1. Ba₄PbAt₄, thin film exposing the (001) face, about 11 Å thick (on the ordered crystal's own axes): WC ionisation energy 3.34 eV
2. In₂Se₂S₃ (space group C2/m): r2SCAN+D3(BJ) electron band mass 0.25 m_0
3. CuAgSb2S4 (space group Pmn21): r²SCAN calculated VBM–CBM gap 0.96 eV
4. Si₅C (space group Cmc2₁), neutral missing carbon atom, 60-atom cell, C-rich: HSE (remark: doubtful: it includes the strain energy of another functional's geometry) ΔE_f 0.34 eV
5. B11 TiAu (space group P4/nmm), Ag substituting for Au, 25% Ag: r²SCAN DOS within ~0.4 eV of E_F 0.541 states/eV per atom
6. (010)-oriented MgCdZnTe₃ surface (space group Cm), 4.5 Å film: GGA-PBEsol ionisation energy 5.56 eV
7. Hf2RhAu3 (space group P4mm), (110) surface, 4.9 Å film: PBEsol+DMFT largest long-lived d-shell local moment in the paramagnetic state 0.014 μ_B, maximum equal-time d-shell moment 1.190 μ_B, ratio of the quasiparticle effective mass to the band mass 1.013
8. Ru₂PtNiAl₄ (space group P4/mmm): r2SCAN+rVV10 volume per atom 13.1 Å3/atom
9. In₈Te₃Se₄S (space group Pm), neutral sulfur on the tellurium site (site 1 of 3), 32-atom cell, from the pure elements: r2SCAN+D3(BJ) ΔE_f -0.58 eV
10. Zr5Ga4 (space group P63/mcm), Pb substituting for Ga (8-fold site), 1 in 16: r²SCAN a-axis length 8.423 angstrom, lattice parameter c 5.764 angstrom, average distance from the dopant site to its 8 nearest neighbors 2.883 angstrom, volumetric strain based on volume per atom 1.291 %
11. Sc₂In₃N₅ (space group R3m): r²SCAN reciprocal of the direction-averaged inverse hole effective mass 0.529 m_0
12. platinum ditelluride (space group P6₃mc), nanosheet, 4 layers: rVV10 DOS within ~0.2 eV of E_F 0.354 states/eV per atom
13. (101̄1)-oriented Co₂NiCu₂ surface (space group R3̄m), 4.3 Å film: GGA-PBEsol γ_surf 2.44 J/m^2
14. (100)-oriented Na₂BaSiSe₄ surface (space group I4̄2m), 7.4 Å film: AM05 ionisation energy 5.53 eV
15. ScTi₇Mo₂Al₆ (space group C2): r²SCAN (remark: doubtful: it includes the strain energy of another functional's geometry) ΔH_mix relative to Sc₄MoAl₃ (I4/mmm) and Ti₄MoAl₃ (I4/mmm) -0.446 meV atom⁻¹
16. CsHgAlF₆ (space group P312), neutral interstitial fluorine, 27-atom cell: GGA-PBEsol (remark: doubtful) net magnetic moment of the simulation cell (spin only) 0.311 μ_B, maximum local spin moment 0.247 μ_B
17. Sc4SnBiN2 (space group P-6m2), (11-20) surface, 5.0 Å film: GGA-PBEsol γ_surf 1.45 J/m^2
18. MgAl2O4 spinel (space group Fd-3m), Bi substituting for Mg, 1 in 8: HSE (remark: doubtful: it includes the strain energy of another functional's geometry) energy of substitution 9.49 eV
19. Ru₃CoNi₂Al₆ (space group Amm2), neutral missing ruthenium atom (next to 8 Al, 1 Ni and 5 Ru), 24-atom cell, from the pure elements: MS0 (remark: doubtful: it includes the strain energy of another functional's geometry) ΔE_f 1.84 eV
20. Y₂Au (space group Pnma), palladium at the gold position, 1 in 8: r²SCAN energy of substitution 0.27 eV
21. Hf₄C₃Ge (space group P6₃/mmc), neutral missing carbon atom (site 1 of 2), 48-atom cell: r²SCAN DOS within ~0.4 eV of E_F 0.253 states/eV per atom
22. (112̄0)-oriented CdHg₃Se₂Te₂ surface (space group R3m), 6.7 Å film: r²SCAN EA 4.21 eV
23. ThCd₂ (space group P6/mmm): r2SCAN+SOC E_f -0.21 eV per atom
24. CdZn₃O₄ (space group P2₁), fluorine at the oxygen position (site 1 of 4), 1 in 16: DFT-LDA (remark: doubtful: it includes the strain energy of another functional's geometry) energy of substitution -0.38 eV